Simulation summary

[r2SCAN+rVV10] Ca3La3Pt4 (Amm2): bulk modulus K = 68 GPa
[r²SCAN] Ti3Rh5 (Pbam): bulk modulus K = 225 GPa
[r²SCAN] Hf6C2N3 (P-31m): bulk modulus K = 227 GPa
[r²SCAN] Ti3SnO8 (Immm): bulk modulus K = 228 GPa
[GGA-PBEsol] Pd5InAs (P4/mmm): bulk modulus K = 173 GPa
[r2SCAN+U] Mo31PO48 (R3): bulk modulus K = 190 GPa
[r²SCAN] AgHg2InS4 (I-42m): bulk modulus K = 59 GPa
[r²SCAN] Zr6O11 (Pmm2): bulk modulus K = 173 GPa
[r²SCAN] Ti4Al3 (P6/mmm): bulk modulus K = 124 GPa
[r²SCAN] TiTaNb (Fmm2): bulk modulus K = 152 GPa
[r²SCAN] AlAsO3 (Pnma): bulk modulus K = 168 GPa
[r²SCAN] C6H5N3 (P21/m): bulk modulus K = 6 GPa
[r²SCAN] Cd16Be7MoO24 (Pm): bulk modulus K = 123 GPa
[r2SCAN+rVV10] BaAg3Zn2 (P6/mmm): bulk modulus K = 67 GPa
[r²SCAN] BaGa2As2 (P21/c): bulk modulus K = 43 GPa
[r²SCAN] Cu3SnP7 (P21/m): bulk modulus K = 61 GPa
[r2SCAN+rVV10] BiAlTeO6 (P312): bulk modulus K = 159 GPa
[r²SCAN] ScMnGe (P-62m): bulk modulus K = 92 GPa
[r²SCAN] Zr7In3N2 (Cmmm): bulk modulus K = 131 GPa
[r2SCAN+rVV10] Heusler Co2TaGa: bulk modulus K = 225 GPa
[r2SCAN+rVV10] CsAsSe2 (P21/c): bulk modulus K = 16 GPa
[r2SCAN+rVV10] BeSiSb2 (I-42d): bulk modulus K = 64 GPa
[GGA-PBEsol] Y5SbTe4 (I4/m): bulk modulus K = 68 GPa
[r2SCAN+D4] Tb2SBr2 (R-3m): bulk modulus K = 30 GPa
[r²SCAN] Mg2PtSi2 (C2/m): bulk modulus K = 104 GPa
[r²SCAN] Bi7O5F11 (C2): bulk modulus K = 65 GPa
[r2SCAN+rVV10] Nd4AsTe3 (Cmmm): bulk modulus K = 66 GPa
[r²SCAN] Ti4ZnAl5 (P4/m): bulk modulus K = 118 GPa
[r²SCAN] ZnMnF6 (R-3): bulk modulus K = 36 GPa
[r2SCAN+rVV10] Ho5CoSb2 (Pnma): bulk modulus K = 67 GPa
[r²SCAN] Cd2GeSiN4 (I-4): bulk modulus K = 178 GPa
[r²SCAN] Hf2TiN3 (P-3m1): bulk modulus K = 275 GPa